Calculated properties

vacancy-ordered double perovskite rubidium hexachlorohafnate in Fm-3m, tellurium substitutional on hafnium (Te_Hf), 1 in 4 | r²SCAN | energy of substitution 7.30 eV
In3S4 in I41/amd, Cd substituting for In (6-fold site), 1 in 12 | r²SCAN (remark: doubtful: the k-mesh, or the interpolation on it, may be too coarse) | cell parameter a 7.811 angstrom | c lattice constant 10.98 angstrom